Simulation summary

- (010) Zn$_{5}$Rh$_{2}$La surface in Immm, 11.2 Å film: HSEsol theoretical band-gap energy 0.00 eV
- Nb3ReSe8, W substituting for Nb (site 3 of 3) in a sheet, 1 in 9: HSEsol total spin moment m$_{s}$ of the cell 1 μ_B, largest local magnetic moment (spin contribution) 0.391 μ_B
- Ga4AlPSb4 in R3m: HSE06 density of states N(E) averaged over approximately E$_{F}$ ± 0.4 eV 0.031 states/eV per atom
- Ga$_{5}$In$_{2}$P$_{6}$As in P1, neutral P-site vacancy (site 1 of 6), 42-atom cell, from the pure elements: SCAN+rVV10 (remark: doubtful: it includes the strain energy of another functional's geometry) formation energy E$_{f}$ 2.88 eV
- SiAsS in P$\bar{1}$, isolated sheet, 1 layer: MACE-MPA-0+D3(BJ) (machine-learned potential) E$_{f}$ -0.22 eV atom⁻¹
- (001) VTi$_{2}$Ge$_{6}$ surface in C222, 6.7 Å film: PBEsol+DMFT largest long-lived d-shell local moment in the paramagnetic state 0.586 μ_B, largest instantaneous d-shell moment m$_{inst}$ 2.011 μ_B, quasiparticle mass enhancement factor m*/m$_{b}$ 1.252
- (10$\bar{1}$0) InIrNb surface in P$\bar{6}$2m, 6.7 Å film: r2SCAN average nearest-neighbor distance 2.705 Å, geometric slab thickness excluding atomic radii 4.747 Å, minimum distance between any two atoms 2.612 Å
- Bi$_{3}$Te$_{4}$ in R$\bar{3}$m, isolated sheet, 2 layers: r²SCAN+D4+SOC theoretical band-gap energy 0.00 eV
- Li2Ba2ZrS5 in C2/m, Zn substituting for Li, 1 in 6: r2SCAN substitution energy E$_{sub}$ 1.26 eV
- AuPtCaSr, film with its surfaces parallel to the (110) planes, about 8 Å thick: PBEsol cell parameter a 5.091 Å, unit-cell edge length b 7.199 Å, average nearest-neighbor distance 3.017 Å, geometric thickness (center to center of the outermost atoms) 5.510 Å
- Rh$_{7}$Ru in Fm$\bar{3}$m, neutral O interstitial, 32-atom cell, Rh-rich: BLYP (remark: doubtful: it includes the strain energy of another functional's geometry) formation energy E$_{f}$ 2.13 eV
- Zn$_{2}$AuCa in Cmcm: r²SCAN+SOC density of states N(E) averaged over approximately E$_{F}$ ± 0.2 eV 0.507 states/eV per atom
- Al$_{3}$Co$_{2}$Si in Fd$\bar{3}$m: PET-OMat-S (machine-learned potential) Voigt–Reuss–Hill shear modulus 81.50 GPa, Young's modulus (Voigt–Reuss–Hill average) 205.7 GPa, elastic stiffness constant C$_{11}$ 261.9 GPa, elastic stiffness constant C$_{12}$ 85.19 GPa, elastic stiffness constant C$_{44}$ 77.22 GPa, ν$_{VRH}$ 0.262
- Sc$_{2}$MgGe$_{2}$ in P4/mbm, neutral Ge-site vacancy, 30-atom cell, from the pure elements: r2SCAN formation energy E$_{f}$ 2.33 eV
- (110) PdZrHfMg surface in P4mm, 13.8 Å film: r2SCAN density of states N(E) averaged over approximately E$_{F}$ ± 0.2 eV 0.762 states/eV per atom
- WNi12Zn3 in P4/mmm: PBEsol E$_{f}$ -0.15 eV atom⁻¹